DFT results

When LiMnNiSi (space group F4̄3m, cubic) is calculated with r2SCAN, the energy above the lowest-energy combination of other phases is 23 meV per atom and the electronic DOS g(EF) is 0.16 per eV per atom.

When K6Mn7Sb3O18 (space group P-1) is calculated with r2SCAN+U, the energy above the lowest-energy combination of other phases is 17 meV per atom.